{"compound": "1T'-TaTe2(010) slab", "system": "5.4 Å film", "method": "PBEsol", "work function [eV]": 5.1}